First-principles data

At the r2SCAN meta-GGA level, La₃PtGe₂ [Pnma] shows an avg. Bader charge (La) of 1.39 e, an avg. Bader charge (Pt) of -1.47 e and an avg. Bader charge (Ge) of -1.35 e.
At the r2SCAN meta-GGA level, Li₂CuAsO₄ [Pmn2₁] shows a theoretical bandgap of 0.98 eV.
According to r2SCAN+rVV10, La₄Sb₃Te [P2/c] has a 5d-projected electron count per La site in the occupied bands of 2.0, a 4f-projected electron count per La site in the occupied bands of 0.2, an E_F-referenced center of mass of the occupied La 4f partial DOS of -1.94 eV, a 5s-projected electron count per Sb site in the occupied bands of 1.5, an E_F-referenced center of mass of the occupied Sb 5s partial DOS of -9.09 eV and a 5p-projected electron count per Sb site in the occupied bands of 3.7.
At the r2SCAN meta-GGA level, LuAgSn [P63mc] shows a principal component of the electric field gradient at the lutetium site of -4.03 ×10²¹ V/m², a η_Q(Lu) of 0.00, a magnitude of e²qQ/h at the Lu site of 340 MHz, a maximum lutetium nuclear quadrupole resonance (NQR) frequency of 72.8 MHz, a principal component of the electric field gradient at the silver site of 0.58 ×10²¹ V/m² and a η_Q(Ag) of 0.00.